Simulation summary

## AuCrO2 in C2/m
PBEsol results
mean bond length between the Au site and its 6 nearest neighbours: 2.640 angstrom

## Li3AuB4C4 in P2/m
PBE results
mean bond length between the Au site and its 6 nearest neighbours: 2.526 angstrom

## AuAlMo2O8 in P2
PBE results
mean bond length between the Au site and its 6 nearest neighbours: 2.288 angstrom

## AuAlSb4O12 in P2/m
PBE results
mean bond length between the Au site and its 6 nearest neighbours: 2.354 angstrom

## Li5AuCl6 in C2/m
LDA results
mean bond length between the Au site and its 6 nearest neighbours: 2.809 angstrom

## AuIn4 in C2/m
PBEsol results
mean bond length between the Au site and its 6 nearest neighbours: 2.802 angstrom

## Cs2AuCoF6 in Fm-3m, on the lattice of Cs2AgCoF6
PBEsol results
remark: doubtful
mean bond length between the Au site and its 6 nearest neighbours: 2.381 angstrom

## In2Au3Sn2 in C2/m
PBE results
mean bond length between the Au site and its 6 nearest neighbours: 2.877 angstrom

## In3AuSn in Cm
PBEsol results
mean bond length between the Au site and its 6 nearest neighbours: 2.801 angstrom

## LiAuCo2O4 in C2/m
PBEsol results
mean bond length between the Au site and its 6 nearest neighbours: 2.562 angstrom